Calculated properties

Holes in Al2Ag2TeSe3 in C2, #5 was studied in HSE06 + SOC, where its Seebeck coefficient at 900 K and a carrier concentration of 1e+18 cm⁻³ equals 732 μV K⁻¹, its Seebeck coefficient at 900 K and a carrier concentration of 1e+19 cm⁻³ equals 534 μV K⁻¹, its Seebeck coefficient at 900 K and a carrier concentration of 1e+20 cm⁻³ equals 340 μV K⁻¹ and its Seebeck coefficient at 900 K and a carrier concentration of 1e+21 cm⁻³ equals 162 μV K⁻¹.
Within PBEsol+U, Ni5Ba6O15 in R32, #155 (remark: signs depend on the cell's orientation) is found to have a piezo constant e11 of 0.22 C/m2 and a piezo constant e14 of 0.04 C/m2.